DFT results

We ran DFT-r2SCAN on Au18Mg16La6Sr2Ba5Te13 (P4/mmm) and found that its calculated band gap is 0.00 eV.